First-principles data

* Cl adatom on clean m-WO₃(001), coverage 0.92 per nm²: r²SCAN+rVV10 (remark: not checked against measurements) E_ad (negative values indicate attraction to the surface) -0.67 eV, E_ad referenced to 0.5 Cl₂ 0.64 eV
* wurtzite AlN with Mg on 8.33% of the cation sites and Si on 8.33% of the cation sites, (0001) film at +2% biaxial strain, one quasi-random Al40Mg4Si4N48 cell: DFT (r2SCAN) (remark: the same calculation in r2SCAN+rVV10 missed its lab check) electromechanical coupling coefficient k_t² 11.4 %
* Al₃Zr (zirconium trialuminide) in Pm3̄m, #221, Zr-site Cl (Cl_Zr): RPBE (remark: not checked against measurements) formation energy relative to the most stable Cl site in the extreme Al-rich limit, where a native defect has zero formation energy 0.00 eV, formation energy relative to the most stable Cl site in the extreme Zr-rich limit, where a native defect has zero formation energy 0.22 eV, formation energy relative to the most stable Cl site, at the midpoint of the chemical potential range 0.00 eV
* reaction C6H6* → cyclo[CCHCHCHCHCH]* + H* on Al-terminated γ-TiAl(110): harmonic transition-state theory on optB88-vdW//rev-vdW-DF2 (remark: the same calculation in rev-vdW-DF2 missed its lab check on barriers) log10 of the rate constant of the forward reaction in s⁻¹ at 200 °C -1.0, log10 of the rate constant of the forward reaction in s⁻¹ at 300 °C 1.4, log10 of the rate constant of the forward reaction in s⁻¹ at 400 °C 3.0, log10 of the reverse rate constant in s⁻¹ at 300 °C, per site at unit coverages 3.1, log10 of the reaction probability per gas-surface collision at 300 °C -9.1